DFT results

orthorhombic Sn<sub>2</sub>Au<sub>2</sub>AgIn (Immm, no. 71) (constrained to the InCuAu<sub>2</sub>Sn<sub>2</sub> lattice) was studied in DFT-PBEsol, where its electronic density of states near the Fermi level (within about 0.2 eV) equals 0.372 states/eV per atom. orthorhombic NiPtCo<sub>2</sub> (Cmmm, no. 65) (ε = -2.25% along [001], all other strain components zero) was studied in EAM (force field), where its strain energy equals 5.865 meV/atom and its axial stress under uniaxial loading (tensile positive) equals -7.289 GPa. rhombohedral MnNi (R-3m, no. 166) was studied in DFT (LDA), where its electronic density of states near the Fermi level (within about 0.2 eV) equals 1.617 states/eV per atom and its average v<sub>F</sub> equals 2.878 10⁵ m/s. trigonal ZrCaO<sub>3</sub> (P3m1, no. 156) (-2% biaxial strain parallel to (0001)) was studied in DFT (LDA), where its lowest Γ-point phonon frequency excluding acoustic modes (imaginary reported as negative) equals 172.9 1/cm, its relative permittivity ε<sub>r</sub> (electronic contribution, averaged over directions) equals 4.654, its polarization-averaged long-wavelength refractive index equals 2.157 and its n<sub>e</sub> − n<sub>o</sub> equals -0.065. Measurements on unstrained ZrCaO3 (orthorhombic perovskite, Pnma) find a refractive index of 2.05 (at 589 nm, least principal value).